First-principles data

compound  symmetry  theory  lowest energy among non-FM spin configurations, referenced to FM [meV per magnetic atom]
monoclinic Cu2MnHfS4  Pc  r2SCAN+rVV10  -29